crystal & symmetry & system & theory & remark & result \\
\hline
CaO₆Sn₂Sr & P4/mmm & - & DFT-PBE & doubtful & directional harmonic mean hole mass ⟨1/m_h*⟩⁻¹ 1.040 m_0 \\
MoTe₄W & P-6m2 & - & revPBE & doubtful & directional harmonic mean hole mass ⟨1/m_h*⟩⁻¹ 0.544 m_0 \\
SSe₃W₂ & - & 2D slab, under an in-plane biaxial strain of +2% & DFT-PBE & doubtful & directional harmonic mean hole mass ⟨1/m_h*⟩⁻¹ 2.373 m_0 \\
AlN₂Y & R-3m & - & DFT-PBEsol & doubtful: the gap is so narrow that the bands may be inverted & directional harmonic mean hole mass ⟨1/m_h*⟩⁻¹ 0.390 m_0 \\
AlAsIn₂P₂ & Imm2 & - & DFT-PBE & - & directional harmonic mean hole mass ⟨1/m_h*⟩⁻¹ 0.183 m_0 \\
rhombohedral Al₄C₃ & R-3m & under biaxial strain of +2.4% in the (11-20) plane & WC & - & directional harmonic mean hole mass ⟨1/m_h*⟩⁻¹ 0.644 m_0 \\
AlIn₃N₄ & Pm & - & DFT (r2SCAN) & - & directional harmonic mean hole mass ⟨1/m_h*⟩⁻¹ 0.278 m_0; Voigt–Reuss–Hill shear modulus 68.57 GPa; Young's modulus (Voigt–Reuss–Hill average) 179.2 GPa; ν (Hill average) 0.306; H_V (empirical estimate) 10.35 GPa \\
MgO₄Zn₃ & Pm & under biaxial strain of +1.5% in the (010) plane & GLLB-SC & - & directional harmonic mean hole mass ⟨1/m_h*⟩⁻¹ 0.893 m_0 \\
Al₂LuO₆Y & P4/mmm & - & DFT (r2SCAN) & - & directional harmonic mean hole mass ⟨1/m_h*⟩⁻¹ 0.761 m_0 \\
BiS₂Tl & R-3m & - & DFT-PBE & - & directional harmonic mean hole mass ⟨1/m_h*⟩⁻¹ 0.225 m_0 \\
CSi₁₁ & C2 & - & DFT (r2SCAN) & - & directional harmonic mean hole mass ⟨1/m_h*⟩⁻¹ 0.247 m_0 \\
ScAl3O6 & P-3m1 & at 4 GPa & DFT-PBE & - & directional harmonic mean hole mass ⟨1/m_h*⟩⁻¹ 0.819 m_0 \\